Within DFT-r2SCAN, substitutional Be in Si (q = -2) is found to have a Be-Si bond length (4 nearest Si atoms) of 2.21 Å and a Be–Si bond-stretching stiffness for each of the 4 Si atoms closest to Be of 5.7 eV/Å².